Computed values

Mo deposition on a Mo(110) substrate by thermal ALD with sequential exposures to Mo(η6-ethylbenzene)2 and CH3CH2OH, doses: 10 Pa for 2 s then 100 Pa for 10 s, with 5 s purges, PhEt: ethylbenzene by a mean-field microkinetic model on r2SCAN+rVV10//rev-vdW-DF2 (worse than guessing on published processes) (remark: this model missed its lab check; the model has no sink for the precursor's carbon, so any that stays limits growth; no growth of Mo, with solid MoC favoured; that may be false, as this functional puts deposition too far uphill) -> net GPC (Mo, 100 °C) 0.00 atoms/nm²